{"formula": "GaAs", "sg": "F-43m", "case": "interstitial F at the As core of the 30° Shockley partial, Burgers vector 1/6⟨112⟩, line along ⟨110⟩, glide plane (111), core structure: glide set, with its core atoms paired along the line, one defect per 16.0 Å of line", "xc": "HSE06 on r2SCAN geometries", "remark": "the same calculation in r2SCAN missed its lab check in Si; includes the potential of a charged line, which depends on the cell", "E_b to the dislocation (q = -1, E_b > 0 attractive) [eV]": 1.17}
{"formula": "SiC", "sg": "P6₃mc", "case": "arsenic on the silicon sublattice at the Si core of a basal 90° Shockley partial, 4H polytype, Burgers vector 1/3⟨1-100⟩, line along ⟨11-20⟩, glide plane (0001), core structure: glide set, with the single-period reconstruction, one defect per 12.3 Å of line", "xc": "HSE06 on r2SCAN geometries", "remark": "the same calculation in r2SCAN missed its lab check in Si", "E_b to the dislocation (q = +1, E_b > 0 attractive) [eV]": 0.82}